Crystal & Space group & Theory & E_form [eV atom⁻¹] \\
\hline
ScRuGa2 & Fm-3m & r²SCAN & -0.57 \\
CoCu₂LiF₇ & C2/c & PBE+U & -2.16 \\
ordered Hf₀.₅Zr₀.₅N & Fdd2 & GGA-PBEsol & -1.93 \\
Cu₂Cl₃ & R3̄c & LDA & -0.64 \\